{"formula": "YGa₃Al₂", "sg": "P3̄m1, trigonal", "case": "neutral V(Y) defect, 36-atom cell, chemical potentials of the pure elements", "xc": "GGA-PBEsol", "remark": "doubtful", "energy of formation [eV]": 3.54}
{"formula": "BaMgBiH (112̄0)", "sg": "P3m1, trigonal", "case": "9.6 Å thick layer", "xc": "GGA-PBEsol", "IP [eV]": 4.12}
{"formula": "TiRu₃P₂", "sg": "Pmc2₁, orthorhombic", "xc": "vdW-DF3-opt1", "density of states within about 0.4 eV of the Fermi energy [states/eV per atom]": 0.466}
{"formula": "BeAg₂SnTe₄", "sg": "I4̄2m, tetragonal", "xc": "HSE", "remark": "doubtful: the average over energy may be far from the value at the Fermi level itself, and can even change the other way", "density of states within about 0.4 eV of the Fermi energy [states/eV per atom]": 0.066}